Relaxed structures from a DFT study of the aqueous oxidation of the Si-Si bond of SiH2-Si on an edge of a ten-atom cage cut from silicon and capped with H, as on a (100) face (a cluster model of silicon) by peracetic acid with HF; 3 further explicit waters, its parts already together

They can include metastable forms and fragments. Learned potentials proposed many of the starting structures.

The reactants' complex (2 C, 1 F, 27 H, 6 O and 10 Si atoms, singlet), relaxed in B3LYP-D4 in a continuum of water:
46
pbc="F F F"
Si 0.194 -1.992 -3.509
Si 1.83 -3.308 -2.459
Si 0.788 -4.824 -0.999
Si -0.442 -3.65 0.621
Si -2.072 -2.339 -0.445
Si -1.035 -0.813 -1.895
Si 0.416 0.57 -0.677
Si 2.051 -0.734 0.388
Si 3.27 -1.92 -1.23
Si 1.003 -2.254 1.836
O -0.692 2.378 3.974
O 0.535 2.401 3.239
C 0.534 3.284 2.216
C 1.888 3.358 1.582
O -0.446 3.928 1.898
F -3.516 1.636 0.593
O -2.808 2.826 -1.367
O -2.132 0.618 2.695
O -0.804 4.486 -0.808
H -0.719 -2.861 -4.304
H 0.843 -1.034 -4.447
H 2.609 -4.057 -3.488
H -0.12 -5.722 -1.766
H 1.817 -5.672 -0.335
H -1.103 -4.616 1.547
H -2.878 -1.61 0.572
H -2.995 -3.218 -1.217
H -2.071 0.024 -2.572
H -0.355 1.333 0.337
H 1.067 1.548 -1.591
H 2.974 0.143 1.164
H 3.953 -0.965 -2.147
H 4.32 -2.745 -0.569
H 2.023 -3.071 2.55
H 0.22 -1.505 2.86
H -1.049 5.414 -0.944
H 2.478 2.455 1.776
H 1.771 3.526 0.504
H 2.411 4.227 2.015
H -2.563 0.985 1.891
H -3.182 2.135 -0.247
H -2.508 2.218 -2.061
H -1.242 1.69 3.466
H -1.588 -0.12 2.38
H -2.041 3.445 -1.182
H -0.63 4.401 0.155

The products' complex (2 C, 1 F, 27 H, 6 O and 10 Si atoms, singlet), relaxed in B3LYP-D4 in a continuum of water:
46
pbc="F F F"
Si 3.391 -3.227 -0.047
Si 3.059 -1.94 1.888
Si 4.181 0.094 1.572
Si 3.202 1.275 -0.2
Si 3.167 0 -2.175
Si 2.355 -2.186 -1.879
Si 0.043 -2.214 -1.483
Si -0.433 -0.876 0.383
Si 0.764 -1.611 2.274
Si 1.019 1.906 0.392
O -0.056 0.703 -0.035
O -3.647 1.536 0.586
C -2.848 2.019 1.383
C -2.574 1.467 2.75
O -2.15 3.107 1.095
F -2.406 3.685 -1.448
O -4.5 -0.9 -0.362
O -3.366 -0.193 -2.751
O -1.528 1.641 -2.241
H 2.819 -4.591 0.13
H 4.853 -3.369 -0.291
H 3.638 -2.644 3.069
H 5.614 -0.185 1.278
H 4.115 0.925 2.807
H 3.976 2.527 -0.449
H 2.346 0.702 -3.201
H 4.56 -0.092 -2.696
H 2.649 -2.958 -3.122
H -0.707 -1.723 -2.671
H -0.389 -3.611 -1.196
H -1.879 -0.903 0.709
H 0.56 -0.672 3.412
H 0.152 -2.92 2.637
H 0.907 2.153 1.852
H 0.606 3.118 -0.352
H -2.315 3.388 0.15
H -3.124 0.532 2.903
H -1.494 1.301 2.875
H -2.88 2.21 3.504
H -3.794 -0.503 -1.913
H -4.252 -0.087 0.132
H -5.469 -0.888 -0.399
H -2.909 -0.972 -3.106
H -2.241 0.955 -2.423
H -2.024 2.743 -1.836
H -0.993 1.279 -1.501

An intermediate (2 C, 1 F, 27 H, 6 O and 10 Si atoms, singlet), relaxed in B3LYP-D4 in a continuum of water:
46
pbc="F F F"
Si 3.099 -4.249 -0.392
Si 3.673 -2.809 1.37
Si 4.519 -0.821 0.461
Si 2.786 0.234 -0.719
Si 2.381 -1.158 -2.566
Si 1.532 -3.198 -1.786
Si -0.369 -2.723 -0.501
Si 0.091 -1.243 1.265
Si 1.739 -2.279 2.588
Si 0.838 0.924 0.646
O -0.712 1.456 1.684
O -0.758 2.904 1.817
C -1.837 3.452 1.308
C -1.896 4.934 1.487
O -2.719 2.79 0.746
F -4.851 3.582 -0.213
O -1.411 0.567 -2.484
O -5.267 0.946 -1.09
O -2.873 0.405 -0.381
H 2.532 -5.522 0.139
H 4.322 -4.602 -1.169
H 4.661 -3.484 2.264
H 5.727 -1.133 -0.361
H 4.991 0.043 1.586
H 3.413 1.473 -1.302
H 1.356 -0.556 -3.472
H 3.587 -1.413 -3.409
H 1.164 -4.116 -2.906
H -1.448 -2.191 -1.38
H -0.891 -3.986 0.101
H -1.145 -1.238 2.106
H 2.105 -1.392 3.731
H 1.167 -3.525 3.177
H 0.306 1.72 -0.504
H 1.727 1.68 1.576
H -3.983 3.343 0.192
H -0.999 5.319 1.985
H -2.014 5.399 0.496
H -2.791 5.173 2.082
H -5.942 0.476 -0.575
H -1.116 -0.293 -2.827
H -0.594 1.024 -2.222
H -5.342 1.885 -0.823
H -2.632 1.205 0.172
H -3.85 0.561 -0.676
H -2.28 0.433 -1.22
